Computed values

With r2SCAN, we obtain for AcBa$_{2}$Pt (space group P4/nmm) a volumetric mass density of 5.99 g cm⁻³ and a cohesive energy E$_{c}$ of 3.96 eV per atom.
With r2SCAN, we obtain for the (11-1) surface of HfNb5C4 (space group C2/m) a surface energy γ of 2.62 J/m2.
With r2SCAN, we obtain for the (001) surface plane of Fe$_{3}$Ga$_{2}$Mn$_{3}$ (space group P$\bar{4}$m2) a surface energy γ of 1.77 J/m2.
Calculations on a dilute solid solution of indium in B$_{16}$InW$_{15}$ (space group C2) with r2SCAN yield an enthalpy of solution of the dopant of 3.56 eV, a dopant solution energy at the solubility limit of 3.56 eV, a solute misfit volume ΔV of 4.4 Å³ and an E$_{b}$ (solute–vacancy) of 0.61 eV.
With QSGW, we obtain for IrNaSe$_{2}$ (space group P$\bar{3}$m1) a computed E$_{g}$ of 1.97 eV.
Calculations on Mg4CdTe5 (space group P3m1) with r²SCAN+rVV10 yield a volumetric mass density of 4.18 g cm⁻³, an energy relative to the most stable decomposition products of 1 meV/atom and a cohesive energy E$_{c}$ of 3.04 eV per atom.
Calculations on a neutral missing O atom ($\mathrm{V_{O}}$) in Li$_{2}$O$_{3}$Rh (space group C2/m) (μ_O at the O-rich limit) with r2SCAN yield an E$_{f}$ of 2.65 eV.
Calculations on the (100) surface plane of B$_{2}$Gd$_{2}$GeO$_{8}$ (space group Pbcn) with r2SCAN yield a surface energy γ of 1.09 J/m2.
With r²SCAN+U, we obtain for a neutral missing O atom ($\mathrm{V_{O}}$) in ordered W$_{0.5}$Mo$_{0.5}$O$_{2}$ (space group Cmmm) a change in net magnetic moment per vacancy of 2 μB.
Calculations on HoMoNa$_{2}$O$_{8}$P (space group Ibca) with r2SCAN yield a mean atomic volume of 14.2 A^3/atom.
Calculations on the (120) surface of Y2Pd5Zn5 (space group Pmmm) with r2SCAN yield a surface energy γ of 1.30 J/m2.
Calculations on Zr3GeN2 (space group P63/mmc) with r2SCAN yield a formation enthalpy of -1.50 eV per atom.
With r²SCAN+rVV10, we obtain for GeSc$_{6}$Te$_{5}$ (space group C2/m) a formation enthalpy of -1.31 eV per atom.
Calculations on the (10$\bar{1}$1) surface plane of BCo$_{4}$U (space group P6/mmm) with r2SCAN yield a work function of 3.92 eV.
With r2SCAN, we obtain for the (331) surface plane of BeRh$_{2}$V (space group Fm$\bar{3}$m) a work function of 4.63 eV.
Calculations on LuMoO$_{4}$ (space group C2/c) with r²SCAN+U yield a total magnetic moment per atom of 0.00 μ_B/atom.